Computed values

Q: What does r2SCAN+SOC give for La1 Pt2 Si2 (P4/nmm, no. 129)?
A: The density of states within about 0.2 eV of the Fermi level is 0.477 states/eV per atom.

Q: What does DFT (LDA) give for a (001)-oriented surface of face-centered cubic iridium (17.3 Å thick film)?
A: The density of states within about 0.2 eV of the Fermi level is 0.958 states/eV per atom.

Task: estimate the DFT-PBE result for a (11-20)-oriented surface of PdCoO<sub>2</sub> delafossite (5.7 Å thick film).
Answer: density of states within about 0.2 eV of the Fermi level 0.706 states/eV per atom

Task: estimate the DFT-PBEsol result for a (010)-oriented surface of Ca1 Hf1 Pt2 (Amm2, no. 38) (5.1 Å thick film).
Answer: density of states within about 0.2 eV of the Fermi level 0.568 states/eV per atom

Task: estimate the DFT-r2SCAN result for a (100)-oriented surface of Fe1 Ni1 (C2/m, no. 12) (12.2 Å thick film).
Answer: density of states within about 0.2 eV of the Fermi level 0.785 states/eV per atom, spin polarisation near the Fermi level -64.51 % and largest spin moment on one atom 3.045 μB

Q: What does DFT-r2SCAN give for the (110) surface of Au2CuSn (P4mm) (7.5 Å film)?
A: The density of states within about 0.2 eV of the Fermi level is 0.343 states/eV per atom.

Q: What does DFT-r2SCAN give for face-centered cubic rhodium?
A: The density of states within about 0.2 eV of the Fermi level is 1.205 states/eV per atom and the mean Fermi velocity is 6.539 10⁵ m/s.

Task: estimate the DFT-PBEsol result for a (010)-oriented surface of O4 Ru1 V1 (Cmmm, no. 65) (9.9 Å thick film).
Answer: density of states within about 0.2 eV of the Fermi level 0.710 states/eV per atom

Task: estimate the DFT-PBE result for a (110)-oriented film of Co1 Ni1 Si2 (thickness ≈ 9 Å, indexed as {110} in the underlying tetragonal cell).
Answer: density of states within about 0.2 eV of the Fermi level 0.569 states/eV per atom

Task: estimate the DFT-PBE result for the (100) surface of CaNi2As2 (I4/mmm) (8.2 Å film).
Answer: density of states within about 0.2 eV of the Fermi level 0.595 states/eV per atom

Q: What does DFT (LDA) give for the (001) surface of FeVSi2 (P21) (9.1 Å film) (remark: doubtful)?
A: The density of states within about 0.2 eV of the Fermi level is 0.797 states/eV per atom.

Task: estimate the DFT-PBE result for the (100) surface of VTiO4 (Cmmm) (9.8 Å film).
Answer: density of states within about 0.2 eV of the Fermi level 0.332 states/eV per atom, spin polarisation near the Fermi level 97.24 % and largest spin moment on one atom 0.995 μB